NiCu2 in Immm, (100) surface, 6.2 Å film; LDA; workfunction: 4.90 eV
Ir$_2$AlSi$_2$ in P$\bar{3}$m1; PBE (remark: doubtful: it includes the strain energy of another functional's geometry); formation energy per atom: -0.59 eV/atom
Sr$_2$H$_3$I in P$\bar{3}$m1, substitutional Te on the I site, substitution level 1/4; MACE-MPA-0 (machine-learned potential); energy of substitution: 0.57 eV
CsCl-type CsH, (110) slab, 5.4 Å thin film; PBE; calculated band gap: 2.14 eV; vs measured: CsH (Fm-3m): band gap 4.4 eV (at zero pressure)
fcc Ir in Fm-3m, (111) surface, 4.5 Å film; LDA; density of states N(E) averaged over approximately E$_F$ ± 0.2 eV: 1.516 states/eV per atom
HfCl$_4$ in P2/c; PBE+D3(BJ); calculated band gap: 3.96 eV
Mg$_2$PBr in R3m, (11$\bar{2}$0) slab, 8.5 Å thin film; PBE0@PBE; E$_{vac}$ − E$_{VBM}$: 6.11 eV
CdTe, film, in (10$\bar{1}$0) orientation,, thickness ~12 Å, S replacing the outermost Te atoms; revTPSS; E$_{vac}$ − E$_{VBM}$: 5.52 eV